Simulation summary

single oxygen atom on the (111) face of copper by RPBE (remark: the same calculation in r2SCAN+rVV10 missed its lab check on barriers) => adatom migration barrier for hopping in the most favorable direction 0.373 eV
a single Mg adatom on Mo(110) by DFT-PBEsol (remark: the same calculation in r2SCAN+rVV10 missed its lab check on barriers) => adatom migration barrier for hopping in the most favorable direction 0.186 eV